Computed values

Y,Cl-codoped t-ZrO2 (P42/nmc) with 6.25% Y on the cation sublattice and 3.12% Cl on the anion sublattice, fully relaxed, single Zr30Y2O62Cl2 SQS; r²SCAN+rVV10 (remark: the tetragonal cell is distorted, and is tetragonal only on average); average transverse effective charge Z*T of Y: 3.95 e; average transverse effective charge Z*T of Zr: 5.39 e; average transverse effective charge Z*T of O: -2.70 e; average transverse effective charge Z*T of Cl: -1.21 e
amorphous indium gallium zinc oxide with an atomic ratio of In:Ga:Zn = 2:3:1, O atom (bonded to 3 In and 1 Ga at 1.99 to 2.30 Å), non-defective cell, melt-quench realization 5; LAK on r²SCAN geometries (remark: such values missed their lab check; a learned potential made the glass; the sign means little, as η is near 1); oxygen-17 quadrupolar coupling C_Q: 1.95 MHz
InAlP2, P-4m2 phase, with 3.12% of P replaced by Se (6.8 × 10^20 cm^-3), ordered alloy, periodic array of neutral dopants, at the undoped r2SCAN lattice, site symmetry mm2; r²SCAN (remark: not checked against measurements); average Se nearest-neighbor distance: 2.627 angstrom; distance from Se to its closest neighboring atom: 2.529 angstrom; longest Se nearest-neighbor bond length: 2.725 angstrom; distance of Se from the ideal lattice position: 0.01 angstrom; avg. NN bond length of the replaced host atom (undoped): 2.463 angstrom
clean Si0.25Ge0.75(001)-2×1, band of the Si-H stretch of SiH2 bonded to C and Si (2 modes per cell) at the reacting site after the step SiH3CH3(g) → SiH2CH3* + H* (at the two atoms of one dimer (bare Si and bare Si)), 2.5 nm² cell; rev-vdW-DF2 (remark: not checked against measurements; the product may have lower forms); IR band intensity per simulation cell (electric field along the surface normal): 25 km/mol